Within r²SCAN+rVV10, the band of the O-H stretch of hydrogen-bonded OH bonded to Si (the 4th highest in wavenumber of 4 such; one mode per cell) at the reacting site before the step Si-O-H* + HfCl4 → Si-O-HfCl3* + HCl (earlier: SiCl4 binds at O-H and loses Cl as HCl, then H2O replaces the grafted group's Cl with OH, releasing HCl (three times)) on hydroxylated (101) face of α-cristobalite SiO₂ with 4.9 OH nm⁻² present as single silanols (slab model with a cell area of 1.6 nm²) (remark: not checked against measurements) is found to have an infrared intensity (per cell, field normal to the surface) of 8.1 km/mol.